Simulation summary

orthorhombic Na4Mn2O5 (space group Fddd, #70) was studied in r2SCAN + spin-orbit coupling, where its MAE/V equals 1.10 MJ/m³ and its E_MCA equals 0.45 meV per magnetic atom.